Computed values

At the PBEsol ΔSCF on r²SCAN+rVV10 geometries level, an F atom (bonded to Mo; one of 6 alike) of intact adsorbed MoF6 on bare GaAs(110) (coverage 0.74 per nm²) (remark: not checked against measurements; less sure, as electrons probably drifted into a level that the hole pulls down) shows a F 1s binding energy minus that of F bonded to Mo in gaseous MoF₆ of -3.48 eV.